substitutional N on the O site in amorphous In-Zn-O (In:Zn = 1:2), O site, d(O–Zn) = 1.92, 1.99, 2.08 Å and d(O–In) = 2.10 Å in the defect-free cell by DFT-HSE06 (remark: a learned potential made the glass; not checked against measurements, and a related check on crystals missed; the RPA puts such levels lower in energy; one site in one model) → transition level below conduction band (+1/-1) 0.39 eV
SiH3(NMe2) adsorbed on hydroxylated monoclinic HfO2(-111), with 2.3 terminal OH and 2.3 bridging OH per nm², coverage 0.76 per nm², intact by RPBE-D3//r2SCAN+rVV10 (remark: not checked against measurements) → adsorption energy (negative if bound) -0.95 eV
glassy Ga2O3, H atom (neighbours Ga at 1.57 Å (which has 4 O); nearest O at 2.60 and 2.63 Å) at an O vacancy holding one H (charge -1; as H on metal; the missing O was bonded to 3 Ga; nearest metals Ga at 1.7 Å, Ga at 1.9 Å, Ga at 2.2 Å, Ga at 2.7 Å and Ga at 3.2 Å) by HSE06 on r2SCAN geometries (remark: such values missed their lab check, which had only other elements; a learned potential made the glass; metals trap two of the electrons, and in HSE06 such forms are almost never as stable as charge +1) → quadrupole coupling C_Q of ²H 0.078 MHz, field-gradient asymmetry η 0.12
a shorted capacitor of polar (Pca21) Hf0.5Zr0.5O2 (001) between RuAl(110) electrodes, 6 cation planes thick, ordered alloy, CsCl-type RuAl strained to fit the film, abrupt single-domain model, polarization counted from cubic fluorite, at the interface that the polarization points away from by r2SCAN+rVV10 (remark: not checked against measurements) → distance from the film's outermost cations to the electrode's first plane 2.72 Å, buckling of the electrode's first plane 0.29 Å, Bader charge of the nearer half of the electrode 3.93 e/nm², mean Bader charge of the film's outermost O -1.39 e, greatest height of the film's O beyond its outermost cations 1.58 Å
CNH2(ads) → CNH(ads) + H(ads) on the Rh(111) surface by non-spin-polarized r2SCAN+rVV10//rev-vdW-DF2 in VASP (remark: the same calculation in rev-vdW-DF2 missed its lab check; these minima needn't be the lowest) → forward barrier from the local minimum just before the transition state 1.386 eV, reverse barrier from the local minimum just after the transition state 1.003 eV
gaseous MoH2F2, name: difluorodihydridomolybdenum by ωB97X-D3(BJ) (remark: a ground state's spin is unsure) → Hirshfeld charge on the Mo atom 0.74 e, Hirshfeld charge on each H atom -0.11 e, Hirshfeld charge on each F atom -0.25 e, Hirshfeld spin population on the Mo atom 1.80, Hirshfeld spin population on each H atom 0.02, Hirshfeld spin population on each F atom 0.08
cubic boron phosphide, H interstitial defect (H_i) by DFT-HSE06 (remark: not checked against measurements) → zero phonon line (hole capture at charge 0) 0.96 eV, relaxation energy (hole capture at charge 0) 0.27 eV, mean phonon energy (hole capture at charge 0) 129 meV, classical barrier to nonradiative capture (hole capture at charge 0) 0.45 eV, emission peak if radiative (hole capture at charge 0) 0.70 eV, emission width at 300 K (hole capture at charge 0) 0.44 eV
pristine surface of amorphous InGaZnO4, Si atom (bonded to 2 H and N, and to O of the surface) of intact adsorbed SiH3(NiPr2), adsorbate coverage of 0.86 per nm² by r2SCAN ΔSCF on r2SCAN+rVV10 geometries (remark: its lab check passed, but had no case like this; one small patch, and a learned potential made the glass; partly dissociated, with a bond stretched by over 18%; at best metastable, as a reacted form is lower; a bond of the surface opens) → core-level Si 2p3/2 binding energy (from the vacuum level of the adsorbate-free surface, calibrated to one measured line) 107.27 eV
wurtzite GaN in P63mc, interstitial Zn, charge +2, no free-carrier scattering, 1e20 defects/cm³, 300 K, relaxation-time approximation by HSE06 (partly with r2SCAN force constants) + T-matrix and Boltzmann transport (remark: the same calculation in r2SCAN missed its lab check on dopants that give free carriers; the defect's scattering is probably a little low) → phonon frequency (below which 50% of the heat is carried) 1.8 THz, phonon mean free path (below which 50% of the heat is carried) 1200 nm
gaseous Mo(PF3)4⁺, cation of: tetrakis(trifluorophosphine)molybdenum by ωB97M-V//ωB97X-D3(BJ) → ground-state spin multiplicity 2
first intermediate in the aqueous cleavage of the Si-O bond of Si(OSiH3)2(OH)-OSiH3 (a cluster model of SiO2) by HF with acetic acid, 3 further explicit waters, etchant at 1 mol/L, its parts already together, associative path; at this point: adduct by B3LYP-D4/C-PCM → Si-O distance (bond to the leaving group) 1.788 Å, Si-F distance (new bond) 1.751 Å, angle between the new bond and the bond to the leaving group 178 degrees
loss of one H atom from adsorbed CH2N to the surface, forming HCN* and H*, on Si-terminated Mo5Si3(110) by r2SCAN+rVV10//rev-vdW-DF2 (remark: the same calculation in rev-vdW-DF2 missed its lab check; the barrier may be too low, as DFT didn't follow the whole path) → activation barrier from the adsorbed reactant 1.15 eV
single Ru adatom on Ru(0001) with a 3:1 Ru:Pd mixed surface layer by RPBE (remark: not checked against measurements; the added element's arrangement is assumed) → hopping diffusion barrier in the easiest direction 1.382 eV
α-quartz SiO2 in P3221, Cu on Si's site, net spin 3 μB at charge 0 and 2 μB at charge -1 by r2SCAN + one-dimensional multiphonon theory with HSE06 coupling (remark: near or past the s-wave limit, so it only shows fast capture; depends on where the coupling is taken; such values missed their lab check badly, and real capture can be far faster) → direct multiphonon capture cross-section at 300 K (hole capture at charge -1) 1e-13 cm²
corundum (aluminium oxide), Al monovacancy (V_Al), charge -3, atom: Al with 6 O at 1.85 to 1.97 Å, 2.4 Å from the defect by r2SCAN ΔSCF (remark: such values missed their lab check, which had only other elements) → core-level Al 2p binding-energy shift (relative to the perfect crystal) -1.65 eV, initial-state part of the Al 2p shift (relative to the perfect crystal) -1.69 eV, final-state (screening) part of the Al 2p shift (relative to the perfect crystal) 0.04 eV
the gas-phase dissociative ionization e⁻ + NbMe2 → NbMe⁺ + CH3 + 2 e⁻ by CCSD(T)//ωB97X-D3(BJ) (remark: not checked against measurements) → thermochemical threshold energy at 0 K 9.52 eV
near-interface regular Al–O bond, a-Al2O3 on a-In3GaZn2O8, 2.8 Å into the amorphous Al2O3 from interface 2, total charge 0, reaction: Al-O + H2 → Al-H + H-O by DFT-HSE06 (remark: one path at one site in one model; the products have a lower arrangement; not checked against measurements) → reverse barrier 0.13 eV, reaction energy (final less initial state) 0.44 eV
diamond cubic silicon in Fd-3m, substitutional Cr atom (Cr_Si), charge -1, spin 3/2, about C3v symmetry, nucleus: Si with 4 Si at 2.36 Å, 3.84 Å from the atom with the most spin, mean of 6 alike by DFT-HSE06 → net spin on the atom (in its Voronoi cell) -0.010 electrons, net s spin on the atom (in its PAW sphere) 0.001 electrons, net p spin on the atom (in its PAW sphere) -0.001 electrons, net d spin on the atom (in its PAW sphere) -0.002 electrons
amorphous InGaZnO_x (In/Ga/Zn molar ratio 1/3/2), In atom (neighbours O at 2.04, 2.09, 2.10, 2.19 and 2.28 Å; nearest metal Ga at 3.10 Å; 5.02 Å from the defect) at an O vacancy holding one H (charge 0; as H on metal; the missing O was bonded to 3 Ga; nearest metals Ga at 1.8 Å, Ga at 1.8 Å, Ga at 2.0 Å, Ga at 3.5 Å and Zn at 3.5 Å) by DFT-r2SCAN (remark: not checked against measurements; a learned potential made the glass; it may ionize in a larger cell; this method's Ga and In couplings were 30 to 70% too small in two measured radicals; the isotropic part lacks core polarization; this form is never the stable one in HSE06) → isotropic ¹¹⁵In hyperfine coupling 221 MHz, principal ¹¹⁵In hyperfine value (smallest in size) 217 MHz, principal ¹¹⁵In hyperfine value (middle in size) 218 MHz, principal ¹¹⁵In hyperfine value (largest in size) 228 MHz
beta-silicon nitride in P6_3/m, Ag substitutional on Si (Ag_Si), total magnetic moment 1 μB for q = -2 and 0 μB for q = -3 by DD-r2SCAN → transition level above valence band (-2/-3) 3.73 eV, transition level below conduction band (-2/-3) 3.22 eV
isolated Ir atom on suspended defect-free single-layer h-BN, strained 4% biaxially in tension, at the site where it adsorbs by r2SCAN+rVV10 (remark: this method missed its lab check) → distance from the sheet's mid-plane 1.95 Å
FE KNbO3 (tetragonal, P4mm, (001) orientation) between the Ru-terminated faces of two RuAl(001) electrodes shorted together, 17 cation planes thick, ending in NbO2, CsCl-type RuAl strained to fit the film, abrupt single-domain model, at the interface that the polarization points away from by r2SCAN+rVV10 (remark: not checked against measurements; the electrode is strained by up to 5.8%) → areal density of contacts from the film's O to the electrode's Ru 12.7 per nm², shortest length of contacts from the film's O to the electrode's Ru 2.08 Å, mean length of contacts from the film's O to the electrode's Ru 2.08 Å, areal density of contacts from the film's Nb to the electrode's Ru 25.4 per nm², shortest length of contacts from the film's Nb to the electrode's Ru 2.89 Å, mean length of contacts from the film's Nb to the electrode's Ru 2.89 Å
zinc-blende Ge0.5Si0.5, Pb substitutional on Ge (Pb_Ge), atoms exchanged with reservoirs of the pure elements by DFT-HSE06 (remark: not checked against measurements) → formation energy with Fermi level in mid gap 1.31 eV, most stable charge with Fermi level in mid gap 0.00 e, formation energy with Fermi level at valence band top (charge 0) 1.31 eV
H2O + Si(OH)2(NHSiH3)(CH2SiH3) reaction yielding SiH3(NH2) + Si(OH)3(CH2SiH3) in water, non-ionized species at 1 mol·L⁻¹ in pure water, solvent not modeled explicitly by ωB97M-V/SMD//B3LYP-D4 (remark: checked against only a few measurements) → Gibbs energy of reaction at 25 °C -37.4 kJ/mol, electronic energy of reaction -22.0 kJ/mol